Computed values

bare GaAs(001)-c(4×4) (β structure), reaction InCl(g) → InCl* (adsorption of a growth species), 1.28 nm² supercell by r2SCAN+rVV10 (remark: not checked against measurements; a bond of the slab itself opens) -> adsorbate binding energy E_b (negative if bound) -1.02 eV
one O2 molecule on free-standing monolayer h-BN with a four-atom hole (one N and its three neighbours) whose 6 rim atoms each carry one H by HSE06-D3(BJ) on r2SCAN+rVV10 geometries (remark: r2SCAN+rVV10 missed its lab check on the few such cases measured) -> physisorption binding energy E_b (negative for a bound state) -0.111 eV
adsorbed Si atom on NiAl(100) with Al termination, 1.5 Si atoms per nm², energetically preferred site by RPBE on rescaled rev-vdW-DF2 geometries (remark: the same calculation in rev-vdW-DF2 missed its lab check on pure metals; the clean slab may be magnetic) -> energy of Si(s) → adsorbed Si, negative if exothermic -0.90 eV
Si adsorbed on Rh(110), 1.6 Si atoms per nm², energetically preferred site by BEEF-vdW on rescaled rev-vdW-DF2 geometries (remark: the same calculation in rev-vdW-DF2 missed its lab check on pure metals) -> energy of Si(s) → adsorbed Si, negative if exothermic -1.74 eV
atomic N on the Si/Ti-terminated C54-TiSi2(131) surface, axes a < b < c, 1.4 N atoms/nm², most stable site by r2SCAN+rVV10 on rescaled rev-vdW-DF2 geometries (remark: the same calculation in rev-vdW-DF2 missed its lab check on pure metals) -> energy of adsorption per nitrogen atom from NH3 gas with 3/2 H2 gas given off (negative for an exothermic process) -0.74 eV
H adsorbed on W(100), 1.2 H atoms per nm², energetically preferred site by BEEF-vdW on rescaled rev-vdW-DF2 geometries (remark: the same calculation in rev-vdW-DF2 missed its lab check on pure metals) -> adsorption energy of H relative to ½ H2(g) (negative = exothermic) -0.79 eV
individual Ne atom on a defect-free, free-standing trigonal prismatic (1H) MoTe2 monolayer by rev-vdW-DF2 on r2SCAN+rVV10 geometries (remark: r2SCAN+rVV10 missed its lab check on the few such cases measured) -> physisorption binding energy E_b (negative for a bound state) -0.038 eV, ΔE (in-pore well, vs. free gas) 5.02 eV